Simulation summary

Within r²SCAN+rVV10, monoclinic Br1 Co1 F1 in P2₁/m (at the lattice parameters of CoFCl) is found to have a total magnetic moment per atom of 1.00 μ_B/atom.
orthorhombic In2 Ti1 Y2 in Immm (at the lattice parameters of Y₂ScIn₂) was studied in DFT-r2SCAN, where its total magnetic moment per atom equals 0.42 μ_B/atom.
Within OFR2, orthorhombic Cu2 Mn1 Se4 Si1 in Fmm2 is found to have a total magnetic moment per atom of 0.00 μ_B/atom.
Within BLYP, cubic Co3 Si1 in Fm3̄m is found to have a total magnetic moment per atom of 0.93 μ_B/atom.
thortveitite-type Mn₂As₂O₇ was studied in optB86b-vdW (remark: not the ground state), where its total magnetic moment per atom equals 0.91 μ_B/atom.
TiVMo2O6 in R3 (+3.6% biaxial strain in the (0001) plane, other dimensions held) was studied in vdW-DF-C09 (remark: doubtful), where its total magnetic moment per atom equals 0.10 μ_B/atom.
Within DFT-HSE06, tetragonal Co1 In3 Ni2 in P4/mmm is found to have a total magnetic moment per atom of 0.28 μ_B/atom.
Within MS-B86bl, VNiIrPt in Pmmm is found to have a total magnetic moment per atom of 0.27 μ_B/atom.
Within DFT-PBEsol, cubic Co1 Ni7 in Fm3̄m (at the lattice parameters of CoIr₇) is found to have a total magnetic moment per atom of 0.88 μ_B/atom.
Within PBEsol+SOC, CoIr3 in P4/mmm is found to have a total magnetic moment per atom of 0.00 μ_B/atom.
Within rVV10+SOC, Na2RuCl6 in R-3 is found to have a total magnetic moment per atom of 0.22 μ_B/atom.
Within LDA (VWN), L11 CuNi (remark: doubtful) is found to have a total magnetic moment per atom of 0.00 μ_B/atom.
Within AM05, hexagonal Ge1 Mn3 in P6₃/mmc is found to have a total magnetic moment per atom of 1.09 μ_B/atom. In the lab, Ge1 Mn3 (D0_22, I4/mmm) shows a saturation moment per atom of 0.23 μB (298 K, composition Mn3.4Ge).
spinel MgV₂O₄ (under uniaxial strain of -0.8% in the [001] direction) was studied in r²SCAN+rVV10 (remark: not the ground state), where its total magnetic moment per atom equals 0.57 μ_B/atom.
tetragonal Ag2 Mn1 S4 Sn1 in I4̄2m was studied in PBEsol+SOC, where its total magnetic moment per atom equals 0.00 μ_B/atom.
Within DFT-HSE06, rhombohedral Mo1 O6 Y3 in R3̄ (remark: doubtful: the run may have ended in a false, metastable or unconverged electronic or spin state) is found to have a total magnetic moment per atom of 0.10 μ_B/atom.